Simulation summary

LDA predicts that MgBeSi2As4 (I-4) has an electron effective mass of 0.42 m0. SG4 predicts that the zinc tin selenide Zn2SnSe4 (I-42m, tetragonal) has an electron effective mass of 0.12 m0. PBEsol gives the cesium potassium gold bromide CsK2Au3Br6 (C2/m, monoclinic) an electron effective mass of 0.57 m0. r2SCAN+D3(BJ)-ATM gives In2SiGeO7 (Imma, orthorhombic) an electron effective mass of 0.27 m0. LMBJ predicts that the gallium aluminum nitride GaAl4N5 (I-4, tetragonal) has an electron effective mass of 0.32 m0. PBEsol+D3(BJ) gives the rubidium sodium zinc sulfide RbNaZnS2 (C2/c, monoclinic) an electron effective mass of 0.26 m0. HSE06 predicts that MgCuAgSiSe4 (I-4, tetragonal) has an electron effective mass of 0.17 m0. rMS-RPBEl predicts that the cesium rubidium lead iodide CsRbPb2I6 (Pmn21, orthorhombic) has an electron effective mass of 0.63 m0.